[HSE06] monoclinic ZrO2 in P21/c, Ca on Zr's site next to F on O's site (remark: the host may rearrange around Ca_Zr–F_O(+1); shallow levels aren't counted): highest stable charge = 1 e
[r2SCAN+rVV10 with HSE06 band edges] SnPO3F (tin(II) monofluorophosphate) in No. 14, O interstitial (O_i), optimal growth conditions for forming the defect (remark: further charges may be stable): formation energy with Fermi level in mid gap = 1.34 eV
[r2SCAN with HSE06 band edges] Ba2DySbO6 in No. 225, missing Ba atom (VBa), optimal growth conditions for forming the defect (remark: further charges may be stable): formation energy with Fermi level at valence band top (charge +2) = 4.56 eV, formation energy with Fermi level at valence band top (charge -1) = 4.70 eV, formation energy with Fermi level at valence band top (charge -2) = 5.50 eV
[r2SCAN+rVV10] BaIn2As2 (1 0 -1) surface in No. 10, top layer In, then In and In: surface energy = 1.0 J/m2
[r2SCAN+rVV10 with HSE06 band edges] Mg2Al2S5 in No. 164, Al interstitial (Al_i), optimal growth conditions for forming the defect (remark: further charges may be stable): formation energy with Fermi level in mid gap = 1.15 eV
[r2SCAN] CuGaOS in P21/c, self-trapped hole (remark: no self-trapped carrier was found): trapping energy = 0.00 eV
[r2SCAN] monoclinic hafnium oxide in No. 14, Zr–vacancy defect pair (ZrHf–VHf) (remark: the host may rearrange around Zr_Hf–v_Hf(+1); a lower state of Zr_Hf–v_Hf(+1) may be missing; v_Hf(+1) can rearrange into a lower defect; the host may rearrange around v_Hf(+1); a lower state of v_Hf(+1) may be missing): binding energy (positive if they attract) (Zr_Hf(0) + v_Hf(+1) → Zr_Hf–v_Hf(+1)) = 0.04 eV
[HSE06] SiC (silicon carbide) in No. 186, missing C atom (VC), on the 2a site, fractional coordinates 0, 0, 0.17: transition level above valence band (+2/+1) = 1.49 eV, transition level below conduction band (+2/+1) = 1.39 eV, transition level above valence band (+1/0) = 1.62 eV, transition level above valence band (0/-1) = 2.85 eV, transition level below conduction band (0/-1) = 0.02 eV
[r2SCAN] Sr2AgGe3 in No. 69, single Ag ↔ Ge site swap, charge: 0: energy to exchange two nearby atoms = 0.82 eV
[HSE06] monoclinic Sr2CaWO6, Nb incorporated on the W sublattice (NbW): transition level above valence band (+1/-1) = 1.24 eV, transition level below conduction band (+1/-1) = 3.39 eV
[r2SCAN] WMo2Al (1 0 0) surface in No. 40, top layer WMoAl, then Mo: work function = 4.7 eV
[HSE06] MgP2O6 in C2/c, Cu on Mg's site, site 4c at 0.25 0.25 0: transition level above valence band (+1/0) = 0.60 eV, transition level below conduction band (+1/0) = 7.14 eV, transition level above valence band (0/-1) = 4.69 eV, transition level below conduction band (0/-1) = 3.05 eV
[HSE06] Mg2ZnTe3 in Cc, interstitial Mg (remark: further charges may be stable): transition level above valence band (+2/+1) = 2.32 eV, transition level below conduction band (+2/+1) = 0.61 eV, transition level above valence band (+1/0) = 2.52 eV, transition level below conduction band (+1/0) = 0.41 eV
[r2SCAN] ThOs2B2 (1 1 1) surface in No. 70, top layer Th, then B: work function = 3.1 eV
[r2SCAN with HSE06 band edges] PtSi3P2 in No. 1, Ge incorporated on the P sublattice (GeP), 1a site (0.44, 0.68, 0.33), most favorable growth conditions for the defect: formation energy with Fermi level in mid gap = 0.51 eV
[HSE06] Li2CuO2 (lithium cuprate) in No. 71, (1 0 1) surface, top layer Li, then O, from the bulk band edges: electron affinity = 2.3 eV
[r2SCAN+U] GdVxCr1−xO3 (x = 0.25) in No. 62, randomly mixed alloy: formation energy = -3.2 eV/atom
[r2SCAN] La2Co3NiP4 (0 0 1) surface in No. 115, top layer Co, then 2 P: work function = 4.1 eV
[HSE06] La2Ti3O9 (3 1 -3) surface in No. 12, top layer half a plane of O, then La2Ti3O3, from the bulk band edges: electron affinity = 3.9 eV
[r2SCAN] LaMgPd2Ge2 (0001) surface in No. 164, top layer half a plane of La, then Ge: surface energy = 1.4 J/m2
[HSE06] ZnSe (zinc selenide), Li incorporated on the Zn sublattice (LiZn): transition level above valence band (0/-1) = 0.11 eV, transition level below conduction band (0/-1) = 2.31 eV; vs observed: ZnSe (F-43m): defect level above the valence band = 114 meV (for Li, acceptor, ground state)
[DD-RSH-CAM] MoO3 (molybdenum trioxide) in No. 176, missing O atom (VO), Wyckoff position 6h (0.01, 0.28, 0.25): transition level above valence band (+2/+1) = 2.97 eV, transition level below conduction band (+2/+1) = 3.06 eV, transition level above valence band (+1/0) = 4.69 eV, transition level below conduction band (+1/0) = 1.34 eV
[r2SCAN with HSE06 band edges] monoclinic CaGe2O5, Li incorporated on the Ca sublattice (LiCa) (remark: further charges may be stable): transition level above valence band (0/-1) = 1.39 eV, transition level below conduction band (0/-1) = 3.23 eV
[r2SCAN] MgTiN2 in I41/amd, (101) surface, ending in MgN over TiN: surface energy = 1.5 J/m2
[r2SCAN+U] Sr2V0.75Sn0.25O4 in No. 139, randomly mixed alloy: volume = 14 Å³/atom
[r2SCAN with HSE06 band edges] Ba6SrZr(BO3)6 in R-3, O vacancy, site 18f at 0.01 0.26 0.2, in the growth that favours it most: formation energy with Fermi level in mid gap = 0.45 eV
[r2SCAN] Sr3Ta2O8 (1 1 -1) surface in No. 15, top layer Sr (out of SrO), then O (out of SrO) and O, from the bulk band edges: ionization energy = 4.9 eV
[r2SCAN] Ce3Si2S8Br (1 1 0) surface in No. 15, top layer half a plane of Br, then Ce: moment within spheres of topmost atoms (Ce) = 1.00 μB
[r2SCAN] V3AlC2 in P63/mmc: nearest neighbours (V–C) = 1.99 Å, nearest neighbours (V–Al) = 2.74 Å
[HSE06] GaN (gallium nitride), C–Zn defect pair (CGa–ZnGa): binding energy (positive if they attract) (Fermi level at the valence band's top) = 1.14 eV, binding energy (positive if they attract) (Fermi level at mid-gap) = 0.65 eV, binding energy (positive if they attract) (Fermi level at the conduction band's bottom) = 0.65 eV, binding energy (positive if they attract) (between neutral defects) = 3.51 eV
[r2SCAN] BaNi4O8 (01-15) surface in No. 166, top layer 2 O, then BaNi2, from the bulk band edges: ionization energy = 4.1 eV
[r2SCAN+U] NiMnF6 in R-3, (01-12) surface, ending in F over 2 F: surface energy = 0.5 J/m2